First-principles data

HSE06-D3(BJ)//r2SCAN+rVV10 run on β-Si₃N₄(0001) with respective NH₂ and NH surface densities of 6.0 and 6.0 nm⁻², reaction N-SiH2(NHtBu)* + H → N-SiH2* + tBuNH2 (ligand's removal by a hydrogen atom; following N-H* + SiH2(NHtBu)2 → N-SiH2(NHtBu)* + tBuNH2; the grafted Si is bonded to one NH of the surface), lateral cell size 1.50 nm² (remark: not checked against measurements; the saddle covers only part of the step) finished: activation barrier (from the adsorbed state) = 0.46 eV, transition-state energy (relative to the separated reactants) = 0.46 eV, reverse barrier (from the adsorbed products) = 0.32 eV
r2SCAN+rVV10 run on bare (110)-oriented GaAs substrate, etch step *AsH2 + *AsH → *As + AsH3(g) (AsH3 forming from AsH2 and a neighbouring AsH; once the site has reacted with 3 HBr), 1.35 nm² slab model (remark: not checked against measurements; the initial surface may have a lower form) finished: activation barrier = 0.53 eV
r2SCAN+rVV10 run on otherwise clean GaN(10-10), strained by +1.5% in its plane, reaction CH3* + H* → CH4(g) (recombinative desorption) at two bonded surface atoms (Ga-CH3 and N-H), 1.35 nm² cell (remark: this method missed its lab check on barriers) finished: activation barrier = 2.36 eV, reverse barrier (from the adsorbed products) = 0.99 eV
HSE06-D3(BJ)//r2SCAN+rVV10 run on α-cristobalite SiO2(101) with 4.9 single silanols per nm², reaction O-InEt2* + H2O → O-InEt(OH)* + C2H6 (co-reactant's ligand exchange; following O-H* + InEt3 → O-InEt2* + C2H6; the grafted In is bonded to one O and one OH of the surface), 1.63 nm² cell (remark: r2SCAN+rVV10 missed its lab check on barriers) finished: activation barrier (from the adsorbed state) = 1.17 eV, transition-state energy (relative to the separated reactants) = 0.41 eV, reverse barrier (from the adsorbed products) = 1.07 eV
r2SCAN+rVV10 run on iodine-passivated Si(100)-2×1 surface with one iodine atom on each dimer atom, etch step (*Si)2(*SiI)SiI + HF(g) → (*Si)2(*SiI)SiF + HI(g) (HF replacing I), 1.18 nm² slab model (remark: this method missed its lab check on barriers; includes the strain of a crowded layer) finished: activation barrier (from the adsorbed state) = 1.19 eV, transition-state energy (relative to the separated reactants) = 0.95 eV, reverse barrier (from the adsorbed products) = 1.62 eV
rev-vdW-DF2 on r2SCAN+rVV10 geometries run on a-SiBCN (8 at.% H, Si₂₈B₂₄N₅₄C₈H₁₀ supercell), reaction Si-N + CH3OH → Si-OCH3 + H-N of one molecule with one Si-N bond, bond with min. ETS among those tested (remark: barely checked against measurements; the glass is a bond-switching model; this glass's gap and easiest reactions may be those of defects; probably about 0.2 eV too low, to judge by coupled cluster on molecules) finished: activation barrier (from the molecule's lowest state beside the bond) = 0.45 eV
HSE06-D3(BJ)//r2SCAN+rVV10 run on Si0.5Ge0.5(100)-(2×1), with one H on each dimer atom, etch step (*GeH)(*Si)2Si(OH) + H2O(g) + H2O(g) → (*Si)2Si(OH)2 + *GeH2 + H2O(g) (H2O breaking the Si-Ge dimer bond, with a second H2O as the proton's relay), at the Si that starts bonded to O at 1.66, Si at 2.35, Si at 2.36 and Ge at 2.47 Å, whose 2.47 Å bond breaks, 1.22 nm² cell (remark: r2SCAN+rVV10 missed its lab check on barriers; one random arrangement of the alloy; the saddle may be that of another motion) finished: activation barrier (from the adsorbed state) = 1.01 eV, transition-state energy (relative to the separated reactants) = 0.18 eV, reverse barrier (from the adsorbed products) = 1.36 eV
HSE06-D3(BJ)//r2SCAN+rVV10 run on clean AlN(0001̄) surface with aluminum adatoms in a (2×2) arrangement, reaction N2H4(g) → N2H3* + H* (dissociative adsorption; N2H3 goes to the Al adatom and H to the N rest atom) at an adatom and the nearest rest atom (bare Al and bare N), lateral cell area of 1.00 nm² (remark: r2SCAN+rVV10 missed its lab check on barriers) finished: activation barrier (from the adsorbed state) = 0.57 eV, transition-state energy (relative to the separated reactants) = -1.67 eV, reverse barrier = 1.56 eV